First-principles data

Crystal, Space group, Functional, RPA-corrected average energy of a set of vacancies [eV]
IrGe2, "Fm-3m, no. 225", r2SCAN with the RPA's correction, 1.55
SrAu5, P6/mmm, r2SCAN with the RPA's correction, 0.76
Pt5AlSi, P4/mmm, r2SCAN with the RPA's correction, 1.42
NbPd2Pt, "I-4m2, no. 119", r2SCAN with the RPA's correction, 2.05
HfPd2Au, I4/mmm, r2SCAN with the RPA's correction, 1.98
TmAu2, "I4/mmm, no. 139", r2SCAN with the RPA's correction, 1.65
hafnium monosilicide (HfSi), "Cmcm, no. 63", r2SCAN with the RPA's correction, 1.96